First-principles data

When a Bi(0001)/MgO(001) stack is calculated with r2SCAN+rVV10 with HSE06 band edges, the electron barrier is 4.11 eV.

We ran r2SCAN+rVV10 with HSE06 band edges on HfGe2(010)/HfS2(0001) (remark: this method failed a lab check: a barrier's change between two metals on one substrate) and found that its electron barrier is 0.208 eV and its hole barrier is 1.64 eV.

When AlP(110) contacted by CoSi2 is calculated with r2SCAN with HSE06 band edges (remark: this method failed a lab check: a barrier's change between two contacts on one III–V crystal; this method failed a lab check: a barrier's change between two nitrides or other such compounds on Si or Ge), the electron barrier is 0.833 eV and the hole barrier is 1.42 eV.

We ran r2SCAN+rVV10 with HSE06 band edges on Ti2AlC(0001)/RbAu(110) (remark: this method failed a lab check: a barrier's change between two metals on one substrate) and found that its electron barrier is -0.278 eV and its hole barrier is 0.458 eV.